Simulation summary

compound, system, method, remark, core-level Zn 2p binding-energy shift (relative to the same atom without the defect) [eV], initial-state part of the Zn 2p shift (relative to the same atom without the defect) [eV], final-state (screening) part of the Zn 2p shift (relative to the same atom without the defect) [eV]
a-HfO2 on a-In3GaZn2O8, Zn atom (bonded to 4 O at 2.04 to 2.13 Å; 1.9 Å from the defect's centre; 1.6 Å into the amorphous In3GaZn2O8 from the interface) at an O vacancy (charge 0; 1.6 Å into the amorphous In3GaZn2O8 from the interface) in a stack, PBEsol ΔSCF on HSE06 geometries, atoms' shifts narrowly missed their lab check; one small model of the interface, 0.01, 0.70, -0.69